Computed values

Task: estimate the harmonic transition-state theory on rev-vdW-DF2 result for CH3C(CH)CH3* dissociation to CH3C(C)CH3* + H* at the (111) surface of rhodium (remark: this method missed its lab check on barriers).
Answer: log10 of the forward rate constant in s⁻¹ (200 °C) 12.6, log10 of the forward rate constant in s⁻¹ (300 °C) 12.7, log10 of the forward rate constant in s⁻¹ (400 °C) 12.8 and log10 of the backward rate constant in s⁻¹ (300 °C, per site at unit coverages) 7.6